Computed values

Task: estimate the GFN1-xTB (tight binding) result for Rh7Ag in Fm-3m (remark: without LO-TO splitting).
Answer: highest phonon wavenumber at q = 0 (without LO–TO splitting) 218 cm-1